Calculated properties

When cubic antiperovskite Ca₃PN is calculated with DFT (r2SCAN) (remark: has imaginary modes), the largest imaginary phonon frequency is -77 cm^-1, the ω_max is 528 cm^-1 and the highest Γ-point LO phonon wavenumber is 498 cm^-1. We ran r2SCAN+rVV10 on Cu₂CdGeTe₂Se₂ in C2, monoclinic and found that its rms vibrational amplitude of Ge in the a direction at 298 K is 0.101 Å, its rms displacement of Ge along the b axis at 298 K is 0.104 Å, its square root of the c-axis mean-square displacement (MSD) of Ge at 298 K is 0.104 Å, its rms vibrational amplitude of Te in the a direction at 298 K is 0.114 Å, its rms displacement of Te along the b axis at 298 K is 0.111 Å and its square root of the c-axis mean-square displacement (MSD) of Te at 298 K is 0.109 Å.